crystal & system & theory & remark & molybdenum 3d5/2 electron binding energy below the Fermi level after calibration against a single experimental peak [eV] & EB(Mo 3d5/2) − EB(substrate Mo 3d5/2) [eV] & initial-state part of BE(Mo 3d5/2) − BE(substrate Mo 3d5/2) [eV] & Mo 3d5/2 core-level shift from the substrate line (final-state part only) [eV] \\
\hline
clean Mo(110) & surface Mo atom (bonded to 10 Mo, and to Ga of the adsorbate; level with the adsorbate-free surface's top heavy atom; one of 3 alike) beside reacted GaMe3 (split into CH3Ga (on Mo) and 2 × CH3 (on Mo)), coverage 0.89 per nm² & r²SCAN ΔSCF on r²SCAN+rVV10 geometries & its lab check passed, but had no case like this; other products may be lower & 227.59 & -0.31 & -0.25 & -0.06 \\